bare α-Al2O3(0001), Cl atom (in Cl3Si; bonded to Si, and to Al of the surface) of reacted SiCl4 (split into Cl3Si (on Al and O) and Cl (on Al)), coverage 0.73 per nm² / r²SCAN+rVV10 (remark: other products may be lower) / bond length Cl-Si 2.14 Å / bond length Cl-Al (to the surface) 2.41 Å / height above the adsorbate-free surface's top heavy atom 2.4 Å
SiO2(101) (α-cristobalite, 4.9 Cl nm⁻²), surface Cl atom (bonded to Si; 0.4 Å below the surface's top heavy atom; one of 4 alike) / r²SCAN+rVV10 / bond length Cl-Si 2.02 Å
β-Si3N4(0001) with 6.0 NH2 and 6.0 NH per nm², Cl atom (in ClH2Si; bonded to Si) of the adsorbed product of the step N-H* + SiH2Cl2 → N-SiH2Cl* + HCl, coverage 0.67 per nm² / r²SCAN+rVV10 (remark: the product may have lower forms) / bond length Cl-Si 2.09 Å / height above the adsorbate-free surface's top heavy atom 2.4 Å